* PdPtNi₄B₂ (Amm2): PET-OMat-S (machine-learned potential) speed of sound (shear waves, polycrystal) 2.257 km s⁻¹, θD from elastic constants 345.2 K
* Sc6SnPbS (P3m1): MACE-MPA-0 (machine-learned potential) speed of sound (shear waves, polycrystal) 2.465 km s⁻¹, θD from elastic constants 289.7 K
* CuHg₂GaTe₃S (Cm): SevenNet-0 (machine-learned potential) speed of sound (shear waves, polycrystal) 1.271 km s⁻¹, θD from elastic constants 137.7 K
* IrPTe (P2₁/c): DFT (PBEsol) speed of sound (shear waves, polycrystal) 3.013 km s⁻¹, θD from elastic constants 373.7 K
* BeZnS₂ (Cm): DFT (PBEsol) speed of sound (shear waves, polycrystal) 3.684 km s⁻¹, θD from elastic constants 479.3 K
* Sr₃CaY₂O₆ (Cm): MACE-MPA-0 (machine-learned potential) speed of sound (shear waves, polycrystal) 3.336 km s⁻¹, θD from elastic constants 433.3 K
* LaCeIr2Ga6 (Amm2): PET-OMat-S (machine-learned potential) speed of sound (shear waves, polycrystal) 1.545 km s⁻¹, θD from elastic constants 191.5 K
* AlVNb2O8 (Cm): PET-OMat-S (machine-learned potential) speed of sound (shear waves, polycrystal) 3.896 km s⁻¹, θD from elastic constants 555.0 K
* K₂TiBr₄I₂ (C2/m): DFT (PBEsol) speed of sound (shear waves, polycrystal) 0.940 km s⁻¹, θD from elastic constants 98.11 K
* CaBiS₂Br (C2/m): DFT (PBEsol) speed of sound (shear waves, polycrystal) 1.942 km s⁻¹, θD from elastic constants 216.0 K
* Ru₃Co₂RhAl₆ (Cmmm): DFT (r2SCAN) speed of sound (shear waves, polycrystal) 4.086 km s⁻¹, θD from elastic constants 579.5 K
* SrLa₃LiMg (I4/mmm): PET-OMat-S (machine-learned potential) speed of sound (shear waves, polycrystal) 1.718 km s⁻¹, θD from elastic constants 173.3 K